{"formula": "Cs3RbLi4Si2O8", "sg": "P1", "xc": "r²SCAN", "conduction-band effective mass [m₀]": 0.49}
{"formula": "CsLiMoO4", "sg": "P63", "xc": "r²SCAN", "remark": "doubtful", "conduction-band effective mass [m₀]": 5.62}
{"formula": "SrAsH", "sg": "P21/m", "xc": "r²SCAN", "conduction-band effective mass [m₀]": 0.42}
{"formula": "KInO2", "sg": "P63/mmc", "xc": "r²SCAN", "conduction-band effective mass [m₀]": 0.33}
{"formula": "BaSr3O8", "sg": "Pmm2", "xc": "MGGAC", "conduction-band effective mass [m₀]": 1.64}
{"formula": "Mg2SiGeP2As2", "sg": "C2", "xc": "GLLB-SC", "conduction-band effective mass [m₀]": 0.60}
{"formula": "Sr3PSb", "sg": "Pmmn", "xc": "r²SCAN", "conduction-band effective mass [m₀]": 0.50}
{"formula": "LiLuS2", "sg": "I41/amd", "xc": "r²SCAN", "conduction-band effective mass [m₀]": 0.36}